Simulation summary

HSE06 run on W₄Nb₃Mo [Cm], +0.75% biaxial strain in the (001) plane finished: computed energy gap = 0.0 eV
r2SCAN+rVV10 run on Mn2FeIn [F-43m] (remark: not the ground state) finished: ΔHf = 0.1 eV atom⁻¹
PET-OMat-S (machine-learned potential) run on B₃PAsSb [Imm2] finished: cell volume per atom = 15 Å³/atom
PBEsol run on CoPdAg₂In [P3m1], +0.8% biaxial strain in the (0001) plane finished: total magnetic moment per atom = 0.4 μB/atom